Simulation summary

rhombohedral La(HCO2)3 (No. 160) / r²SCAN shifted to the HSE06 gap / photon energy at which the direct absorption coefficient reaches 1 μm⁻¹ 6.24 eV / calculated offset of the absorption onset above the band gap 0.12 eV / photon energy at which the direct absorption coefficient reaches 10 μm⁻¹ 6.98 eV / absorption coefficient at 589 nm from direct transitions 0.00 per μm / ideal solar conversion efficiency of a 0.5 micron thick PV cell without phonon-assisted absorption 0.0 %
monoclinic PdAu2 (No. 12) / DFT-r2SCAN / G-modulus 29.4 GPa / Young's modulus 83.3 GPa / ν 0.42 / ρ_calc 16.7 g/cm3 / bulk modulus B 163 GPa / universal elastic anisotropy index 3.4